Simulation summary

r2SCAN+rVV10 gives a polar Pca2_1 Hf₀.₅Zr₀.₅O₂(001) slab between two IrAl(110) electrodes held at the same potential (8 cation planes thick, ordered alloy, CsCl-type IrAl strained to fit the film, abrupt single-domain model, polarization counted from cubic fluorite, at the interface that the polarization points away from) (remark: not checked against measurements) a 2D density of Zr(film)···Ir(electrode) close contacts of 6.3 per nm², a d_min(Zr_film–Ir_electrode) of 2.99 Å, an avg. contact length, film Zr to electrode Ir of 3.29 Å, a 2D density of Hf(film)···Ir(electrode) close contacts of 6.3 per nm², a d_min(Hf_film–Ir_electrode) of 3.00 Å and an avg. contact length, film Hf to electrode Ir of 3.33 Å.